Calculations on a (010) slab of In₃PAsSb (Cm, monoclinic) (4.4 Å film) with HSE06 yield an electron affinity χ of 3.28 eV.
Calculations on a (110) slab of thortveitite-type Mn₂V₂O₇ (10.2 Å film) with r2SCAN yield an electron affinity χ of 4.89 eV. Experiment gives Mn2V2O7 (phase not stated) an electron affinity of 3.9 eV (film, n-type, undoped, UPS and optical gap).